Simulation summary

r2SCAN on r2SCAN+rVV10 geometries run on a free-standing (100) film of 6 cation layers cut from polar orthorhombic (Pca21) ZrO2, polar axis c, with 2 H2O taken up on each face per 26 Å² cell (remark: the same calculation in r2SCAN+rVV10 missed its lab check) finished: surface energy (mean of both faces, relative to the crystal and free H2O at 0 K) = -0.13 J m⁻², mean H₂O uptake energy per molecule, relative to the adsorbate-free film (negative if downhill) = -1.315 eV
r2SCAN+rVV10 run on unsupported (101) nanosheet comprising 8 cationic layers of orthorhombic Pca21-Hf₀.₅Zr₀.₅O₂, polar axis c, Hf and Zr in alternate planes, at -3% biaxial strain, with 1 × (OH⁻ added on the positive face and H⁺ added on the negative face) per 35 Å² cell (remark: not checked against measurements) finished: surface energy (mean of both faces, relative to the equally strained crystal and free H2O at 0 K) = 1.34 J m⁻², energy relative to the bulk monoclinic (P21/c) phase without strain and free H2O at 0 K = 480.1 meV per cation, ΔE_bulk of the parent crystal at the same strain vs. the strain-free m-phase (P21/c) = 117.9 meV per cation
r2SCAN on r2SCAN+rVV10 geometries run on unsupported (001) nanosheet comprising 6 cationic layers of m-HfO₂ (P21/c), each surface carrying 1 added HF per 26 Å² (remark: not checked against measurements) finished: surface energy (mean of both faces, relative to the crystal and free HF at 0 K) = 0.18 J m⁻², excess energy over the bulk monoclinic (P21/c) polymorph and free HF molecules at 0 K = 49.7 meV per cation, mean HF uptake energy per molecule, relative to the adsorbate-free film (negative if downhill) = -2.610 eV